Computed values

WC run on CuCo2S4 (Fd-3m) (remark: doubtful: it includes the strain energy of another functional's geometry) finished: heat of formation = -0.53 eV/atom